rhombohedral GeTe, -1.2% [0001] uniaxial strain by DFT (PBE) → lowest optical phonon at the zone centre (negative if imaginary) 112.6 cm⁻¹
MnPtNi6 (space group Fm-3m, No. 225) by SevenNet-0 (machine-learned potential) → lowest optical phonon at the zone centre (negative if imaginary) 85.14 cm⁻¹
ε-TiH2, biaxially strained by +1% in the (110) plane, cell otherwise fixed by DFT (PBEsol) → lowest optical phonon at the zone centre (negative if imaginary) 1111 cm⁻¹
CaF2-type CoSi2, -2% equibiaxial strain in (001) by DFT (PBEsol) → lowest optical phonon at the zone centre (negative if imaginary) 323.3 cm⁻¹
Li3WBr6 (space group Fm-3m, No. 225) by PET-MAD-S 1.6 (machine-learned potential) → lowest optical phonon at the zone centre (negative if imaginary) -163.1 cm⁻¹
IrSi2 (space group Fm-3m), +2.4% uniaxial strain along [001], other dimensions held by PET-OMAD-S (machine-learned potential) → lowest optical phonon at the zone centre (negative if imaginary) 248.8 cm⁻¹
vacancy-ordered double perovskite Cs2TeCl6 (space group Fm-3m) by DFT (PBEsol) → lowest optical phonon at the zone centre (negative if imaginary) 42.77 cm⁻¹, mean electronic relative permittivity 3.414, long-wavelength refractive index (mean over directions) 1.848, birefringence (extraordinary less ordinary index) 0.000
Co4GeAs (space group P-6m2, No. 187) by SevenNet-0 (machine-learned potential) → lowest optical phonon at the zone centre (negative if imaginary) -65.11 cm⁻¹
PbSiP2 (space group P3m1), at 2 GPa by CHGNet 0.3.0+D3(BJ) (machine-learned potential) (remark: doubtful: it relaxed to a cell whose proportions differ from the given one's by over 8%) → lowest optical phonon at the zone centre (negative if imaginary) 32.13 cm⁻¹
AgPO3 (space group Fd-3m, No. 227) by DFT (PBEsol) → lowest optical phonon at the zone centre (negative if imaginary) -66.59 cm⁻¹
Mg2Si (space group Fm-3m), on the lattice of Mg2Ge by MS2 → lowest optical phonon at the zone centre (negative if imaginary) 254.1 cm⁻¹
InGa3Se3S (space group P3m1), +2% biaxial strain in the (0001) plane by PBE+D3(BJ) → lowest optical phonon at the zone centre (negative if imaginary) 20.86 cm⁻¹